The etch step *RuO3 + *F → RuO3F(g) (the Ru is an adatom, and takes F from the terrace) on Ru(0001) with a terrace F coverage of 1.0 nm⁻² (1.01 nm² cell) was studied in r2SCAN+rVV10 (remark: other bonds change too; the open-shell product is less sure), where its ZPE correction to the reaction energy toward the non-interacting products equals -0.02 eV.
Within HSE06 hybrid DFT, N on O's site next to interstitial H in α-quartz SiO2 (P3221) (charge -1, spin 1/2, about C1 symmetry, nucleus: O with 2 Si at 1.60 to 1.69 Å, 2.87 Å from the atom with the most spin) (remark: this charge is never the stable one) is found to have a site-projected net spin of p character (PAW sphere) of 0.056 electrons.